DFT results

Q: What does r²SCAN+rVV10 give for Si–Se–S glass (15 at.% Si, 50 at.% Se and 35 at.% S) (remark: a learned potential made the glass)?
A: The dens. is 3.065 g/cm3, the elastic modulus is 9.75 GPa, the mean coordination number ⟨r⟩ is 2.30, the mean bond distance is 2.232 Å and the formation energy relative to the pure elements is -0.195 eV per atom.

Q: What does r²SCAN+rVV10 give for Al-Si-Y-B-O-N glass (cation ratio Al:Si:Y:B = 50:28:12:10, N/(N+O) = 0.3) (remark: a learned potential made the glass)?
A: The dens. is 3.199 g/cm3, the elastic modulus is 138 GPa, the average cation coordination number is 4.37, the mean bond distance is 1.858 Å and the formation energy relative to the pure elements is -2.55 eV per atom.

Q: What does r²SCAN+rVV10 give for BSiAlOx glass (B:Si:Al = 38:32:30) (remark: a learned potential made the glass)?
A: The dens. is 2.232 g/cm3, the elastic modulus is 60.1 GPa, the average cation coordination number is 3.69, the mean bond distance is 1.592 Å and the formation energy relative to the pure elements is -2.84 eV per atom.

Task: estimate the r²SCAN+rVV10 result for amorphous Si65Ca35 oxynitride with 50% N (remark: a learned potential made the glass).
Answer: dens. 2.888 g/cm3, elastic modulus 114 GPa, average cation coordination number 4.75, mean bond distance 2.044 Å and formation energy relative to the pure elements -2.16 eV per atom

Q: What does DFT-r2SCAN give for Cu–Zr–Pt–B glass (45 at.% Cu, 19 at.% Zr, 18 at.% Pt and 18 at.% B) (remark: a learned potential made the glass)?
A: The dens. is 10.16 g/cm3, the mean coordination number ⟨r⟩ is 11.4, the mean bond distance is 2.633 Å and the formation energy relative to the pure elements is -0.282 eV per atom.

Q: What does DFT-r2SCAN give for Fe–Ni–B glass (81 at.% Fe, 6 at.% Ni and 13 at.% B) (remark: a learned potential made the glass)?
A: The dens. is 7.548 g/cm3, the mean coordination number ⟨r⟩ is 12.5, the mean bond distance is 2.516 Å and the formation energy relative to the pure elements is 0.0581 eV per atom.

Task: estimate the r²SCAN+rVV10 result for SiAlBOx glass (Si:Al:B = 58:24:18) (remark: a learned potential made the glass).
Answer: dens. 2.259 g/cm3, elastic modulus 63.4 GPa, average cation coordination number 3.84, mean bond distance 1.617 Å and formation energy relative to the pure elements -2.91 eV per atom

Q: What does DFT-r2SCAN give for Ni–La–Au–P glass (61 at.% Ni, 18 at.% La, 11 at.% Au and 10 at.% P) (remark: a learned potential made the glass)?
A: The dens. is 8.934 g/cm3, the mean coordination number ⟨r⟩ is 10.9, the mean bond distance is 2.747 Å and the formation energy relative to the pure elements is -0.383 eV per atom.

Q: What does r²SCAN+rVV10 give for amorphous Ge22Se50Te28 (remark: a learned potential made the glass)?
A: The dens. is 4.627 g/cm3, the elastic modulus is 14.6 GPa, the mean coordination number ⟨r⟩ is 2.47, the mean bond distance is 2.477 Å and the formation energy relative to the pure elements is -0.0936 eV per atom.

Q: What does r²SCAN+rVV10 give for SiLaHfOx glass (Si:La:Hf = 37:36:27) (remark: a learned potential made the glass)?
A: The dens. is 5.762 g/cm3, the elastic modulus is 87.2 GPa, the average cation coordination number is 5.68, the mean bond distance is 2.162 Å and the formation energy relative to the pure elements is -3.48 eV per atom.

Q: What does r²SCAN+rVV10 give for Al-Si-O-N glass (cation ratio Al:Si = 57:43, N/(N+O) = 0.28) (remark: a learned potential made the glass)?
A: The dens. is 2.930 g/cm3, the elastic modulus is 157 GPa, the average cation coordination number is 4.19, the mean bond distance is 1.763 Å and the formation energy relative to the pure elements is -2.50 eV per atom.

Q: What does r²SCAN+rVV10 give for amorphous Ge50Sb14Si6S30 (remark: a learned potential made the glass)?
A: The dens. is 4.302 g/cm3, the elastic modulus is 46.8 GPa, the mean coordination number ⟨r⟩ is 3.27, the mean bond distance is 2.448 Å and the formation energy relative to the pure elements is -0.0815 eV per atom.

Q: What does r²SCAN+rVV10 give for amorphous Ge14Se50Te36 (remark: a learned potential made the glass)?
A: The dens. is 4.809 g/cm3, the elastic modulus is 15.6 GPa, the mean coordination number ⟨r⟩ is 2.33, the mean bond distance is 2.516 Å and the formation energy relative to the pure elements is -0.0252 eV per atom.

Task: estimate the a learned potential result for Ga–Ge–As–S glass (7 at.% Ga, 34 at.% Ge, 19 at.% As and 40 at.% S).
Answer: dens. 3.854 g/cm3, number of atoms per unit volume 40.98 atoms/nm³ and average coordination 3.045

Task: estimate the r²SCAN+rVV10 result for Ag–Ge–Sb–Se glass (10 at.% Ag, 12 at.% Ge, 18 at.% Sb and 60 at.% Se) (remark: a learned potential made the glass).
Answer: dens. 5.194 g/cm3, elastic modulus 22.7 GPa, mean coordination number ⟨r⟩ 2.98, mean bond distance 2.571 Å and formation energy relative to the pure elements -0.165 eV per atom

Q: What does r²SCAN+rVV10 give for SnGaOx glass (Sn:Ga = 65:35) (remark: a learned potential made the glass)?
A: The dens. is 6.268 g/cm3, the elastic modulus is 132 GPa, the average cation coordination number is 5.45, the mean bond distance is 2.018 Å and the formation energy relative to the pure elements is -1.82 eV per atom.

Task: estimate the r²SCAN+rVV10 result for amorphous Pb50Bi40Te10 oxide (remark: a learned potential made the glass).
Answer: dens. 8.149 g/cm3, elastic modulus 32.4 GPa, average cation coordination number 4.34, mean bond distance 2.267 Å and formation energy relative to the pure elements -1.23 eV per atom

Q: What does r²SCAN+rVV10 give for silicon phosphorus oxide glass (P/(Si+P) = 0.07) (remark: a learned potential made the glass)?
A: The dens. is 2.269 g/cm3, the elastic modulus is 62.6 GPa, the average cation coordination number is 3.99, the mean bond distance is 1.617 Å and the formation energy relative to the pure elements is -2.90 eV per atom.

Task: estimate the r²SCAN+rVV10 result for amorphous La50Zr50 oxynitride with 30% N (remark: a learned potential made the glass).
Answer: dens. 5.842 g/cm3, elastic modulus 99.9 GPa, average cation coordination number 6.06, mean bond distance 2.330 Å and formation energy relative to the pure elements -3.04 eV per atom

Q: What does DFT-r2SCAN give for Zr–Ca–Co glass (73 at.% Zr, 19 at.% Ca and 8 at.% Co) (remark: a learned potential made the glass)?
A: The dens. is 5.205 g/cm3, the mean coordination number ⟨r⟩ is 12.0, the mean bond distance is 3.255 Å and the formation energy relative to the pure elements is 0.168 eV per atom.

Task: estimate the DFT-r2SCAN result for Co–Fe–B glass (43 at.% Co, 34 at.% Fe and 23 at.% B) (remark: a learned potential made the glass).
Answer: dens. 7.813 g/cm3, mean coordination number ⟨r⟩ 12.1, mean bond distance 2.421 Å and formation energy relative to the pure elements -0.00763 eV per atom

Task: estimate the r²SCAN+rVV10 result for amorphous In11Ag7Se52Te30 (remark: a learned potential made the glass).
Answer: dens. 5.545 g/cm3, elastic modulus 24.1 GPa, mean coordination number ⟨r⟩ 2.90, mean bond distance 2.666 Å and formation energy relative to the pure elements -0.0892 eV per atom

Task: estimate the r²SCAN+rVV10 result for ZnGaOx glass (Zn:Ga = 52:48) (remark: a learned potential made the glass).
Answer: dens. 5.257 g/cm3, elastic modulus 92.8 GPa, average cation coordination number 4.28, mean bond distance 1.928 Å and formation energy relative to the pure elements -1.79 eV per atom

Task: estimate the DFT-r2SCAN result for Zr–Pd–Ti–N glass (48 at.% Zr, 18 at.% Pd, 9 at.% Ti and 25 at.% N) (remark: a learned potential made the glass).
Answer: dens. 7.129 g/cm3, mean coordination number ⟨r⟩ 10.6, mean bond distance 2.856 Å and formation energy relative to the pure elements -1.01 eV per atom